Zn3MnS4 in I-42m, (102) surface | r2SCAN+rVV10 | IP 6.03 eV
tolovkite (IrSbS), (100) slab | r²SCAN | IP 5.10 eV
Ba(OCN)I in #62, (100) slab | r²SCAN | IP 6.09 eV
α-gallium oxide hydroxide in #62, (100) slab | r²SCAN | IP 7.77 eV
ZnAl<sub>2</sub>Se<sub>2</sub>S<sub>2</sub> in #74, (101) slab | r²SCAN | IP 5.91 eV
Ni9O10 in P-1, (10-3) surface | r²SCAN | IP 5.01 eV
bismuth copper oxysulfide in #129, (102) slab | r²SCAN | IP 4.02 eV
Li<sub>2</sub>CuSb in #216, (110) slab | r2SCAN+rVV10 | IP 3.37 eV
B1 potassium iodide, (100) slab | r²SCAN | IP 5.98 eV; vs measured: KI (Fm-3m): ionisation energy = 7 eV (approximate intrinsic photoelectric threshold, photoemission threshold)
Mg<sub>3</sub>Se<sub>2</sub>S in #164, (01-12) slab | r²SCAN | IP 5.36 eV
ZrSnTe4 in Cmc21, (010) surface | r²SCAN | IP 4.75 eV
Bi2SeS2 in Pnma, (100) surface | r2SCAN+rVV10 | IP 5.62 eV